Calculated properties

Formula & Symmetry & Case & Theory & Result \\
\hline
Br$_6$CrCs$_2$Li & P-3m1, No. 164 & spins up-up-down & PBE0 & maximum local spin moment 3.015 μB; E − E(FM start) -0.304 meV per Cr atom \\
AlFeNa$_2$O$_4$ & P2/m, No. 10 & - & r²SCAN & maximum local spin moment 4.092 μB \\